- AsIn6P5 (C222, no. 21), biaxially strained by +3% in the (001) plane: GFN1-xTB (tight binding) energy relative to the unstrained cell 10.33 meV/atom, mean in-plane stress, positive in tension 2.054 GPa
- ordered Ta0.5Nb0.5Al5 (P312, no. 149), biaxially strained by +1.5% in the (0001) plane: DFT (PBE) energy relative to the unstrained cell 3.031 meV/atom, mean in-plane stress, positive in tension 2.215 GPa
- ordered In0.75Ga0.25Te (I422, no. 97), -0.8% uniaxial deformation along [001]: DFT (PBEsol) energy relative to the unstrained cell 0.370 meV/atom, uniaxial stress, positive in tension -0.471 GPa
- Cd3Hg3Se8Zn2 (Cmm2, no. 35), biaxially strained by +0.8% in the (001) plane: r2SCAN meta-GGA energy relative to the unstrained cell 0.515 meV/atom, mean in-plane stress, positive in tension 0.376 GPa
- HfS8TiZr2 (C222, no. 21), biaxially strained by +3% in the (100) plane: PET-OMat-S (machine-learned potential) energy relative to the unstrained cell 7.914 meV/atom, mean in-plane stress, positive in tension 1.765 GPa
- Br3CsSr (Pnma, no. 62), -1.5% uniaxial deformation along [010]: PET-OMAD-S (machine-learned potential) energy relative to the unstrained cell 0.655 meV/atom, uniaxial stress, positive in tension -0.349 GPa
- ordered Mg0.5Zn0.5O (P-6m2, no. 187), biaxially strained by -1.5% in the (10-10) plane: DFT (PBEsol) energy relative to the unstrained cell 2.815 meV/atom, mean in-plane stress, positive in tension -2.573 GPa
- NiSi2 (Fm-3m, no. 225), biaxially strained by +1% in the (110) plane: MACE-MPA-0 (machine-learned potential) energy relative to the unstrained cell 1.780 meV/atom, mean in-plane stress, positive in tension 2.071 GPa
- Hg4S5Se3Zn4 (Cm, no. 8), +2% uniaxial deformation along [100]: WC energy relative to the unstrained cell 1.435 meV/atom, uniaxial stress, positive in tension 1.056 GPa
- GeSe, sheet, +1% in-plane biaxial strain: DFT (PBEsol) energy relative to the unstrained cell 1.591 meV/atom, mean in-plane stress, positive in tension 0.687 N/m
- Li4Au2GaPb (R3m), -3% biaxial strain in the (10-10) plane, other dimensions held: MACE-MPA-0 (machine-learned potential) energy relative to the unstrained cell 12.35 meV/atom, mean in-plane stress, positive in tension -4.313 GPa
- Al2Ga2PSb3 (P3m1, no. 156), biaxially strained by -1.5% in the (0001) plane: DFT (PBEsol) energy relative to the unstrained cell 5.047 meV/atom, mean in-plane stress, positive in tension -2.036 GPa
- 3C-AlN, biaxially strained by -2% in the (111) plane: MACE-MPA-0+D3(BJ) (machine-learned potential) energy relative to the unstrained cell 13.45 meV/atom, mean in-plane stress, positive in tension -10.56 GPa
- TaVSi4 (P2), +2% biaxial strain in the (100) plane: DFT-LDA (remark: doubtful) energy relative to the unstrained cell 15.54 meV/atom
- Al2LaO6Y (R32, no. 155), biaxially strained by -0.8% in the (0001) plane: DFT (PBE) energy relative to the unstrained cell 2.113 meV/atom, mean in-plane stress, positive in tension -3.641 GPa
- rock-salt MgS (Fm-3m), -0.5% uniaxial strain along [001]: SevenNet-l3i5 (machine-learned potential) energy relative to the unstrained cell 0.138 meV/atom, uniaxial stress, positive in tension -0.494 GPa